* Ru in P6_3/mmc, slip by 1/3[1-100] on the (0001) plane: DFT (r2SCAN) (remark: not checked against measurements) unstable stacking fault energy (relaxed only along the normal) 1026 mJ/m², fraction of the slip at the energy's maximum (relaxed only along the normal) 0.56, greatest restoring stress (relaxed only along the normal) 19.09 GPa, fault energy after the whole slip (relaxed only along the normal) 675 mJ/m²
* surface-bound NH on the (111) facet of platinum, 1.29 nm² surface supercell: rev-vdW-DF2 work function (7.0 per nm²) 3.26 eV, mean Bader charge per adsorbate (7.0 per nm²) -0.47 e, work function (14.8 per nm²) 2.32 eV, mean Bader charge per adsorbate (14.8 per nm²) -0.54 e
* gaseous ReMe4, name: tetramethylrhenium: ωB97M-V//ωB97X-D3(BJ) change in the cation's energy on relaxing from the neutral's geometry -0.12 eV, change in the anion's energy on relaxing from the neutral's geometry -0.20 eV
* the reaction Mo(NH2)(OH)* → MoO(NH2)* + H* on Mo/N-terminated β-Mo2N(001): harmonic transition-state theory on r2SCAN+rVV10//rev-vdW-DF2 (remark: the same calculation in rev-vdW-DF2 missed its lab check on barriers; the program warned about an electronic state) log10 of the forward rate constant in s⁻¹ (200 °C) 6.0, log10 of the forward rate constant in s⁻¹ (300 °C) 7.3, log10 of the forward rate constant in s⁻¹ (400 °C) 8.2
* amorphous SiO2 with 4.1 OH per nm², reaction Ru(PhEt)(Et-chd) → Ru(PhEt)* + Et-chd (Ru(PhEt)(Et-chd) = (1-ethyl-1,4-cyclohexadiene)(ethylbenzene)ruthenium) at a full inhibitor layer of trimethoxy(propyl)silane (bound by Si(nPr)(OMe)3 + H* → SiC5H13O2* + CH4O; 2.8 per nm²), less one molecule per cell,, 1.45 nm² cell, gas at 10 Pa: transition-state theory on r2SCAN+rVV10 (remark: not checked against measurements; no saddle was found; one patch of a glass that a learned potential made; the products lie above the transition state; the slab has a lower form; with estimated vibrations) log10 of the net rate per site in s⁻¹, ignoring competing reactions (150 °C) -28.9, log10 of the net rate per site in s⁻¹, ignoring competing reactions (250 °C) -22.6, log10 of the net rate per site in s⁻¹, ignoring competing reactions (350 °C) -18.3
* bare Rh(111) surface, O atom (in CO; bonded to C) of reacted COS (split into CO (on Rh) and S (on Rh)), 1.01 nm⁻² coverage: r2SCAN+rVV10 (remark: other products may be lower) bond length O-C 1.18 Å, height above the adsorbate-free surface's top heavy atom 2.6 Å
* a single Co adatom on Ag(111): r2SCAN+rVV10 (remark: this method missed its lab check on metal adatoms) adsorption energy from the free atom (negative if bound) -2.605 eV
* m-HfO2, vacancy on the oxygen sublattice, charge +1, spin 1/2, on the O site with 3 Hf at a mean 2.08 Å, about C1 symmetry, nucleus: Hf with 6 O at 2.03 to 2.22 Å, 3.44 Å from the atom with the most spin: hybrid DFT (HSE06) (remark: hardly checked against measurements for such a metal; the orbital term is left out, and may be large; the isotropic part lacks core polarization) principal ¹⁷⁷Hf hyperfine value (smallest in size) 49.9 MHz, principal ¹⁷⁷Hf hyperfine value (middle in size) 53.6 MHz, principal ¹⁷⁷Hf hyperfine value (largest in size) 78.5 MHz